formula & space group & case & theory & remark & result \\
\hline
antiparallel bilayer of GaSe-type AlSe on PtSe2 in AbC AccA stacking & - & sites lettered from the bottom, anions in capitals, strained to a common lattice & HSE06-D3(BJ) on r²SCAN+rVV10 geometries & not checked against measurements & electrostatic potential step Δφ across the slab (vacuum above minus below) 183.0 mV \\
otherwise clean (110)-oriented AlSb surface & - & reaction AsH3(g) + CH3* → AsH2* + CH4(g) (exchange with a surface group; the molecule's H atom bonds to the surface group's C atom, and the rest of the molecule stays on the surface) at a surface Al atom, a neighbouring Sb bears H, 1.61 nm² cell & rev-vdW-DF2//r²SCAN+rVV10 & not checked against measurements & pre-reaction adsorption energy, negative when bound -0.72 eV; overall reaction energy, from separated reactants to separated products -0.77 eV; energy change from separated reactants to products still adsorbed on the surface -0.95 eV; energy cost of desorbing the gaseous product from the surface 0.18 eV \\
(10-10) surface of AlN with one OH group bonded to each outermost aluminum and one hydrogen atom to each outermost nitrogen & - & band of the O-H stretch of weakly hydrogen-bonded OH bonded to Al (4 modes per cell) at the reacting site before the step O-H* + MoO2Cl2 → O-MoO2Cl* + HCl, 0.9 nm² cell & DFT (PBEsol) & - & average length of the stretching bonds 0.977 Å \\
layered hexagonal (held flat) AlN with Zn on 8.33% of the cation sites and Zr on 8.33% of the cation sites & - & clamped to the wurtzite phase's (0001) plane at 0% biaxial strain, one quasi-random Al40Zn4Zr4N48 cell & DFT (PBEsol) & not checked against measurements & a-axis lattice parameter 3.171 Å; lattice constant c 4.535 Å \\
Si2CN4 & Aea2 & Ir substitutional on Si & G0W0 from r²SCAN + r²SCAN relaxation energies & spin-orbit coupling matters here, and is left out; less sure for a partly filled d or f shell; the host's gap may be too narrow; not converged with the cell's size; not checked against measurements & (1+/0) CTL above the VBM 1.89 eV; (0/1−) CTL above the VBM 3.22 eV; (1−/2−) CTL above the VBM 4.71 eV \\
the aqueous equilibrium [CrO2(OH)2] + C6H8O7 ⇌ [CrO2(C6H7O7)(OH)] + H2O & - & ligand, in any protonation state: citrate & ωB97M-V/SMD//B3LYP-D4 with 12 explicit outer waters & not checked against measurements, and ωB97M-V/SMD's mean absolute error on binding constants is 2.5 log units; a species often fell apart among outer waters & log K at 25 °C -3.1; Δ_rG° at 25 °C 17.5 kJ/mol \\
fluorinated monoclinic HfO2(-111), with 18.3 F per nm² & - & reaction Hf* + 4 F* + 4 CF3COOH(g) → Hf vacancy + Hf(CF3COO)4(g) + 4 HF(g) at a top Hf atom (originally bonded to 6 F; already out on the surface, 6.3 Å from its lattice site), in a rebuilt form of the surface, 1.31 nm² cell & HSE06-D3(BJ)//r²SCAN+rVV10 & r2SCAN+rVV10 missed its lab check on which materials etch; the surface has many rebuilt forms, and lower ones may exist; the surface is metastable, as it has a lower form & overall reaction energy per atom removed 3.21 eV \\
alpha-Al2O3 & R-3c & Ga on Al's site next to interstitial H, charge 0, spin 1/2, about C3 symmetry, nucleus: Ga with 1 H at 1.86 Å and 6 O at 1.93 to 2.05 Å, part of the defect, 1.86 Å from the atom with the most spin & r²SCAN on HSE06 geometries & this charge is never the stable one; the isotropic part lacks core polarization; in a test radical the isotropic part was over 25% off the all-electron value & ⁶⁹Ga isotropic hyperfine coupling -122 MHz; anisotropic part (A∥ − a_iso)/2 of the ⁶⁹Ga hyperfine interaction 12.2 MHz \\